fourth transition state in the aqueous cleavage of the Si-O bond of SiF3-OSn(OH)3 (a cluster model of a silicate of Sn) by H3PO4, 3 further explicit waters, etchant at 1 mol/L, associative path; at this point: H transfer by B3LYP-D4/C-PCM -> Si-O distance (bond to the leaving group) 1.855 Å, magnitude of the imaginary frequency 402 cm-1
first intermediate in the aqueous cleavage of the Si-O bond of Si-OH at a corner of the cage Si4O6, whose other corners bear H (a cluster model of SiO2) by water, 3 further explicit waters, in pure water, associative path; at this point: adduct by B3LYP-D4/C-PCM -> Si-O distance (bond to the leaving group) 1.652 Å
the first intermediate in the aqueous cleavage of the Si-O bond of Si(OSiH3)F2-OSiH3 (a cluster model of SiO2) by HF2⁻, no further explicit waters, etchant at 1 mol/L, associative path; at this point: adduct by B3LYP-D4/C-PCM -> Si-O distance (bond to the leaving group) 1.647 Å
second transition state in the aqueous cleavage of the Si-O bond of Si(NH2)(OH)2-OSiH3 (a cluster model of silicon oxynitride) by HF with HCl, 3 further explicit waters, etchant at 1 mol/L, its parts already together, associative path; at this point: H transfer by B3LYP-D4/C-PCM -> Si-O distance (bond to the leaving group) 1.825 Å, magnitude of the imaginary frequency 557 cm-1
second transition state for Si–O bond cleavage in Si(OH)2F-OSiH3 (SiO2 cluster model) by HF in aqueous solution, 2 further explicit waters, etchant at 1 mol/L, associative path; at this point: H transfer by B3LYP-D4/C-PCM -> Si-O distance (bond to the leaving group) 1.818 Å, magnitude of the imaginary frequency 518 cm-1
second intermediate in the aqueous cleavage of the Si-O bond of Si(OH)3-OC(O)CH3 (a cluster model of deposited SiO2) by water (helped by H3PO4), 3 further explicit waters, etchant at 1 mol/L, associative path; at this point: adduct by B3LYP-D4/C-PCM -> Si-O distance (bond to the leaving group) 1.895 Å
second transition state in the aqueous cleavage of the Si-O bond of Si(OH)F2-OH by HF with HCl, 3 further explicit waters, etchant at 1 mol/L, its parts already together, associative path; at this point: H transfer by B3LYP-D4/C-PCM -> Si-O distance (bond to the leaving group) 1.740 Å, magnitude of the imaginary frequency 269 cm-1
fourth intermediate in the aqueous cleavage of the Si-O bond of SiF3-OAl(OH)2(H2O) (a cluster model of a silicate of Al) by F⁻, 3 further explicit waters, etchant at 1 mol/L, associative path; at this point: adduct by B3LYP-D4/C-PCM -> Si-O distance (bond to the leaving group) 1.903 Å